Pnnm Bi2O2S(021) on R-3m KHoS2(10-11), fit 2 by r²SCAN+rVV10 → work per unit area to separate the interface into two free surfaces 0.581 J/m^2, d_min (film–substrate) 2.15 Å, interface dipole potential step ΔV 0.477 eV
Pm-3m HoMg(110) on R-3c Zr3O(10-11) by r²SCAN+rVV10 → work per unit area to separate the interface into two free surfaces 2.43 J/m^2, d_min (film–substrate) 2.32 Å, ΔΦ (HoMg relative to Zr3O) 0.540 eV
face-centered cubic Ac(100)/orthorhombic RuP2(101) by r²SCAN+rVV10 (remark: this method failed a lab check: work of separation) → work per unit area to separate the interface into two free surfaces 2.83 J/m^2
orthorhombic GeS(100)/cubic LiCl(100) by r²SCAN+rVV10 → work per unit area to separate the interface into two free surfaces 0.250 J/m^2, d_min (film–substrate) 3.38 Å, interface dipole potential step ΔV -0.0689 eV